Simulation summary

We ran HSE06+BSE on KTl₂AgH₄ [Imm2, no. 44] and found that its median energy of the optical transitions is 3.300 eV. We ran r2SCAN on ScGa3N4 [P-43m] and found that its median energy of the optical transitions is 6.794 eV and its energy of mixing from ScN and GaN in the F-43m structure is 64.05 meV/atom. We ran PBEsol on Fe₂Si₈As₃P₅ [P1, no. 1] and found that its median energy of the optical transitions is 3.489 eV. When NaAgAlBS₄ [C2, no. 5] is calculated with r2SCAN, the median energy of the optical transitions is 6.835 eV. We ran DD-r2SCANH on In₂SnSiO₆ [P31m, no. 157] and found that its median energy of the optical transitions is 10.33 eV. When NaLiTi₂Ir₂Sn₂ [P4̄m2, no. 115] is calculated with r2SCANh, the median energy of the optical transitions is 3.935 eV. We ran revPBE0 on ZrO₂ (zirconia) [Pnma, no. 62] and found that its median energy of the optical transitions is 11.02 eV. We ran mTASK on SrScAgTe₃ [Cmcm, no. 63] and found that its median energy of the optical transitions is 4.984 eV. When Sc₂InF₇ [Cmmm, no. 65] is calculated with N12, the median energy of the optical transitions is 8.064 eV. When Zn₂YIn₃Ge₂N₈ [C2, no. 5] is calculated with r2SCAN, the median energy of the optical transitions is 6.229 eV and the energy of mixing from ZnY2GeN4 and ZnIn2GeN4 in the I-42m structure is -4.415 meV/atom. When Cu₂HgGeTe₂S₂ [Fmm2, no. 42] is calculated with TASK, the median energy of the optical transitions is 3.179 eV. When BaAu₂GeS₂Se₂ [P2₁2₁2, no. 18] is calculated with r2SCAN, the median energy of the optical transitions is 5.265 eV.